rorisite (CaFCl) (No. 129), +3.6% biaxial strain in the (100) plane, other dimensions held
functional: GGA-PBE
minimum optical phonon frequency ω_min at the Γ point (imaginary modes negative): 93.09 1/cm
⟨ε_∞⟩: 2.922
orientationally averaged refractive index in the long-wavelength limit: 1.709
experiment: unstrained CaFCl (rorisite, P4/nmm): refractive index = 1.668 (at 589 nm, in the basal plane)

Li4AuInGe2 (No. 166)
functional: PET-OMat-S (machine-learned potential)
minimum optical phonon frequency ω_min at the Γ point (imaginary modes negative): 33.22 1/cm

In2Ga2AlSb5 (No. 160), -0.75% biaxial strain in the (0001) plane
functional: GGA-PBE
minimum optical phonon frequency ω_min at the Γ point (imaginary modes negative): 26.92 1/cm

La3ScO6 (No. 8)
functional: MACE-MPA-0 (machine-learned potential)
minimum optical phonon frequency ω_min at the Γ point (imaginary modes negative): 67.79 1/cm

ordered W0.5Mo0.5 (No. 67)
functional: r²SCAN
minimum optical phonon frequency ω_min at the Γ point (imaginary modes negative): 105.7 1/cm

ordered MgS0.4Se0.6 (No. 119)
functional: GGA-PBE
minimum optical phonon frequency ω_min at the Γ point (imaginary modes negative): 56.69 1/cm

YAu2Tl (No. 225), at 1.5 GPa
functional: PET-OMat-S (machine-learned potential)
minimum optical phonon frequency ω_min at the Γ point (imaginary modes negative): 61.09 1/cm

PdCoSi4 (No. 123), +0.75% biaxial strain in the (001) plane
functional: PET-OMAD-S (machine-learned potential)
minimum optical phonon frequency ω_min at the Γ point (imaginary modes negative): 144.4 1/cm

orthorhombic SiS2, at 4 GPa
functional: PBE+D3(BJ)
minimum optical phonon frequency ω_min at the Γ point (imaginary modes negative): 131.0 1/cm
⟨ε_∞⟩: 5.333
orientationally averaged refractive index in the long-wavelength limit: 2.309

KCuH3 (I4/mcm)
functional: GGA-PBE
remark: doubtful
minimum optical phonon frequency ω_min at the Γ point (imaginary modes negative): -348.3 1/cm

SeS2 (No. 5), -1% biaxial strain in the (010) plane
functional: PBE+D3(BJ)
minimum optical phonon frequency ω_min at the Γ point (imaginary modes negative): 77.20 1/cm
⟨ε_∞⟩: 8.834

3R beta-In2Se3
functional: LDA
minimum optical phonon frequency ω_min at the Γ point (imaginary modes negative): -43.90 1/cm

tetragonal perovskite KNbO3, +2.4% uniaxial strain along [100], other dimensions held
functional: r2SCAN+D3(BJ)
minimum optical phonon frequency ω_min at the Γ point (imaginary modes negative): -255.3 1/cm
⟨ε_∞⟩: 5.193
orientationally averaged refractive index in the long-wavelength limit: 2.279
experiment: unstrained KNbO3 (Amm2): electronic permittivity = 4.69, refractive index = 2.3

VHf2NbO8 (No. 35)
functional: PET-OMat-S (machine-learned potential)
minimum optical phonon frequency ω_min at the Γ point (imaginary modes negative): 63.03 1/cm

ordered NaBr0.75Cl0.25 (No. 221), on the lattice of Ag4Br3Cl
functional: GGA-PBE
minimum optical phonon frequency ω_min at the Γ point (imaginary modes negative): 55.92 1/cm

K2TaVO6 (P4/mmm)
functional: GGA-PBE
minimum optical phonon frequency ω_min at the Γ point (imaginary modes negative): -563.8 1/cm